Computed values

| Formula | Symmetry | System | expt. | Functional | Remark | Result |
|---|---|---|---|---|---|---|
| alpha-Al<sub>2</sub>O<sub>3</sub> | R-3c, #167 | (Hf<sub>Al</sub> + Hf<sub>Al</sub>) complex | - | hybrid DFT (HSE06) | - | transition level ε(−1/−2) measured from the VBM 7.76 eV; transition level ε(−1/−2) measured down from the CBM 0.34 eV |
| diamond-cubic C | - | Vac<sub>C</sub>-mediated Ge<sub>C</sub> diffusion, q=-2 | - | DFT (r2SCAN) | this method missed its lab check | activation energy for 3D migration 8.23 eV |
| wurtzite GaN | P63mc | Ca on Ga's site | GaN (P63mc): defect level above the valence band = 169 meV, or 0.169 eV (for Ca, acceptor, ion-implanted, approximate), defect level above the valence band = 169 meV (for Ca, acceptor) | r2SCAN with HSE06 band edges | further charges may be stable | transition level ε(0/−1) measured from the VBM 0.74 eV; transition level ε(0/−1) measured down from the CBM 2.46 eV |
| CuAu-ordered In<sub>0.5</sub>Ga<sub>0.5</sub>P | P-4m2, #115 | P<sub>In</sub> | - | r2SCAN with HSE06 band edges | - | transition level ε(+2/+1) measured from the VBM 0.91 eV; transition level ε(+2/+1) measured down from the CBM 0.84 eV; transition level ε(+1/0) measured from the VBM 1.09 eV; transition level ε(+1/0) measured down from the CBM 0.67 eV; transition level ε(0/−1) measured from the VBM 1.59 eV; transition level ε(0/−1) measured down from the CBM 0.16 eV |
| baddeleyite (O<sub>2</sub>Zr) | - | (Sc<sub>Zr</sub> + Vac<sub>O</sub>) complex | - | hybrid DFT (HSE06) | shallow levels aren't counted | upper limit of the stable charge-state range 2 e; min. stable charge state -1 e |
| As<sub>6</sub>O<sub>24</sub>SrZr<sub>4</sub> | R-3, #148 | As<sub>Zr</sub>, growth environment most conducive to this defect, lattice site 6c (0, 0, 0.36) | - | r2SCAN with HSE06 band edges | further charges may be stable | formation energy with the Fermi level at midgap 1.61 eV |
| Al<sub>2</sub>GaN<sub>3</sub> | Cc, #9 | Mg<sub>Ga</sub> | - | r2SCAN with HSE06 band edges | further charges may be stable | zero-phonon line (ZPL) for electron capture at q = 0 3.58 eV; d<sub>FC</sub> (electron capture, initial charge state 0) 0.59 eV; mean energy of the phonons coupled to electron capture by a center of charge 0 73 meV; lower bound on the Huang–Rhys factor S for electron capture in charge state 0 8.0; configuration-coordinate crossing-point barrier for electron capture by the 0 charge state 3.81 eV; E<sub>em</sub> (radiative e⁻ capture, initial charge 0) 2.99 eV |
| CePt4In | F-43m | (110) surface, ending in half a plane of Pt over CePt2In | - | DFT (r2SCAN) | - | outward shift δz of outer Pt atoms with respect to mid-slab -0.33 Å |
| C36 HfZn2 | P63/mmc | (10-11) surface, ending in HfZn2 over Zn and, on the other side, ending in Zn over Hf | - | DFT (r2SCAN) | - | mean surface excess energy per unit area 1.76 J m-2; isotropic part of the mean tensile surface stress 1.6 N/m |
| LaNi<sub>2</sub>Si<sub>2</sub> | I4/mmm, #139 | Vac<sub>La</sub><sup>0</sup>, at the La-rich extreme | - | DFT (r2SCAN) | - | unrelaxed defect formation energy 4.80 eV; net moment change 0.0 μ_B |
| TiFe4Sn | F-43m | (100) surface, ending in Sn over 2 Fe | - | DFT (r2SCAN) | - | electron work function 4.63 eV |
| high-BaO<sub>5</sub>Si<sub>2</sub> | - | K<sub>Ba</sub>, on the 8f position with (x, y, z) = (0.16, 0.45, 0.44) | - | r2SCAN with HSE06 band edges | further charges may be stable | zero-phonon line (ZPL) for electron capture at q = 0 4.78 eV; d<sub>FC</sub> (electron capture, initial charge state 0) 1.47 eV; mean energy of the phonons coupled to electron capture by a center of charge 0 80 meV; configuration-coordinate crossing-point barrier for electron capture by the 0 charge state 1.88 eV; E<sub>em</sub> (radiative e⁻ capture, initial charge 0) 3.32 eV; PL FWHM (300 K, electron capture, initial charge 0) 0.84 eV |